First-principles data

Formula & Symmetry & System & Theory & Valence band maximum below the vacuum level [eV] \\
\hline
ordered CdS$_{0.6}$Te$_{0.4}$ (11$\bar{2}$0) & R3m, rhombohedral & 8.6 Å film & DFT (LDA) & 5.8 \\